Calculated properties

* reaction MoO2(acac)2* + O* → MoO2(acac)* + CH3C(O)2CHC(CH3)O* on Mo(321), acac: acetylacetonate: r2SCAN+rVV10//rev-vdW-DF2 (remark: this method puts whole depositions too far uphill) surface reaction energy ΔE, each adsorbate in its own cell -1.16 eV
* intermediate complex in the ligand exchange GaF3 + BH3 → GaHF2 + BH2F in the gas phase, in the singlet state, with the new bonds and those yet to be cleaved: ωB97X-D3(BJ) d(B–F) for the bond formed by the reaction 1.52 Å, Mayer bond order (MBO) of the B–F bond created during the reaction 0.64